Simulation summary

crystal  space group  functional  result
La2MnPd3Sb4 (lanthanum manganese palladium antimonide)  P-4m2  r²SCAN  ρλ along the worst axis 307 ×10⁻¹⁶ Ω m²
La-Pd-Pt compound La3PdPt3  Imm2  r²SCAN  ρλ along the worst axis 20.6 ×10⁻¹⁶ Ω m²
Y-V-Ga compound Y2VGa6  P-3m1  r²SCAN  ρλ along the worst axis 32.7 ×10⁻¹⁶ Ω m²
Hf6AuAl2  P-62m  r²SCAN  ρλ along the worst axis 54.4 ×10⁻¹⁶ Ω m²
Ag-Zn-Al compound Ag2Zn4Al  R-3m  r²SCAN  ρλ along the worst axis 11.3 ×10⁻¹⁶ Ω m²
Sr8Zn2Ga  C2/m  r²SCAN  ρλ along the worst axis 67.1 ×10⁻¹⁶ Ω m²; spin polarization of the current -92 %
Hf4FeCoP2  Pm  r²SCAN  ρλ along the worst axis 39.5 ×10⁻¹⁶ Ω m²
Fe2Pd8Bi  C2/m  r²SCAN  ρλ along the worst axis 21.4 ×10⁻¹⁶ Ω m²; spin polarization of the current 41 %